Calculated properties

At the DFT-LDA level, MgBePb2P4 (I-4) shows an atomic volume of 22.9 Å^3/atom.
At the r²SCAN level, TiAuAl (Cmcm) shows an atomic volume of 16.2 Å^3/atom.
According to optB88-vdW, Sc2TaZn6 (P6/mmm) has an atomic volume of 16.6 Å^3/atom.
At the TM level, NbAlCo4 (F-43m) (remark: doubtful) shows an atomic volume of 12.0 Å^3/atom.
According to DFT-LDA, AuBiOS (Cmme) has an atomic volume of 17.6 Å^3/atom.
According to r²SCAN, ordered Sc0.5Al0.5N (R-3m) (under biaxial strain of +2% in the (0001) plane) has an atomic volume of 10.2 Å^3/atom.
According to HSE, Ga2AlP2As (P-3m1) has an atomic volume of 17.2 Å^3/atom.
According to AM05, Sr2InO4 (I4/mmm) has an atomic volume of 15.4 Å^3/atom.
According to r²SCAN, MgBeZnTe3 (Imm2) has an atomic volume of 28.1 Å^3/atom.
At the r²SCAN level, ScIn2AlN4 (Cmmm) (under an applied pressure of 3 GPa) shows an atomic volume of 11.2 Å^3/atom.
At the GGA-PBEsol level, LiLa2TaS4O2 (P1) shows an atomic volume of 19.5 Å^3/atom.
According to DFT-LDA, Hg2ZnSe2Te (I-4m2) has an atomic volume of 27.3 Å^3/atom.